{"formula": "Ge4 Pt3 Sr2 Zn1", "sg": "No. 115", "case": "(001) surface, terminated by Sr over Pt", "xc": "DFT (r2SCAN)", "workfunction [eV]": 2.24}
{"formula": "Mo3 Si4 U2", "sg": "No. 14", "case": "(001) surface, terminated by half a layer of Mo over 2 Si, U, Mo, U, 2 Si, 2 Mo and 2 Si", "xc": "DFT (r2SCAN)", "workfunction [eV]": 3.99}
{"formula": "In2 N1 Y6", "sg": "No. 225", "case": "(100) surface, terminated by Y4N over Y2In2", "xc": "DFT (r2SCAN)", "workfunction [eV]": 3.09}
{"formula": "Al1 Ir1 Pt1 Ti1", "sg": "No. 119", "case": "(101) surface, terminated by half a layer of Pt over Al", "xc": "DFT (r2SCAN)", "workfunction [eV]": 4.60}
{"formula": "Zr8N7", "sg": "C2/m", "case": "(20-1) surface, ending in Zr4N3 over Zr4N4", "xc": "DFT (r2SCAN)", "workfunction [eV]": 2.69}
{"formula": "orthorhombic MnAl6", "case": "(001) surface, terminated by half a layer of Al over MnAl2", "xc": "DFT (r2SCAN)", "workfunction [eV]": 4.30}
{"formula": "Pt2 Rh1 Sb1", "sg": "No. 123", "case": "(101) surface, terminated by PtRh over PtSb", "xc": "DFT (r2SCAN)", "workfunction [eV]": 4.60}
{"formula": "Ti6GaN", "sg": "R-3", "case": "(10-11) surface, ending in half a plane of Ga over Ti", "xc": "DFT (r2SCAN)", "workfunction [eV]": 3.94}
{"formula": "Al9 Ba1 Ir1", "sg": "No. 194", "case": "(11-20) surface, terminated by Al over 2 Al", "xc": "DFT (r2SCAN)", "workfunction [eV]": 3.68}
{"formula": "Al1 Sc5", "sg": "No. 65", "case": "(010) surface, terminated by Sc over Sc and ScAl", "xc": "DFT (r2SCAN)", "workfunction [eV]": 3.56}
{"formula": "Al1 Co2 Sc1 Zr1", "sg": "No. 44", "case": "(101) surface, terminated by half a layer of Al over Zr", "xc": "DFT (r2SCAN)", "workfunction [eV]": 3.64}
{"formula": "NbRh2", "sg": "Cmmm", "case": "(001) surface, ending in half a plane of Nb2Rh over 3 Rh", "xc": "DFT (r2SCAN)", "workfunction [eV]": 4.05}
{"formula": "CeMgGa", "sg": "P-62m", "case": "(0001) surface, ending in Mg3Ga2 over Ce3Ga", "xc": "DFT (r2SCAN)", "workfunction [eV]": 3.73}
{"formula": "FeB-type YNi", "sg": "No. 62", "case": "(100) surface, terminated by Y over Ni", "xc": "DFT (r2SCAN)", "workfunction [eV]": 2.57}
{"formula": "Ag3 S2 Se2 V1", "sg": "No. 35", "case": "(201) surface, terminated by 2 S over V", "xc": "r2SCAN+rVV10", "workfunction [eV]": 5.69}
{"formula": "B3 F12 Sr1", "sg": "No. 176", "case": "(10-12) surface, terminated by 2 F over BF2", "xc": "DFT (r2SCAN)", "remark": "The work function lies outside the usual range, so it may be wrong", "workfunction [eV]": 9.75}